alpha-thorium silicate(110) slab, 10.1 Å film by r2SCAN+SOC → electron affinity χ 2.54 eV